fluorinated monoclinic ZrO2(-111), with 18.0 F per nm², ligand transfer F* + SiCl4 → Cl* + SiFCl3, which hands Cl to a top Zr atom (originally bonded to 5 F and 3 O), 1.33 nm² cell by r2SCAN+rVV10 (remark: the starting site has a lower form; the surface is metastable, as it has a lower form) → r(Cl–Zr) for the newly formed bond, product 2.36 Å
β-ZrF4(100), ligand transfer F* + BCl3 → Cl* + BFCl2, which hands Cl to a top Zr atom (originally bonded to 6 F), 1.54 nm² cell by r2SCAN+rVV10 → r(Cl–Zr) for the newly formed bond, product 2.32 Å